Rb2NaMn3F12 (P-1, #2) / r2SCAN+U / compression modulus: 35 GPa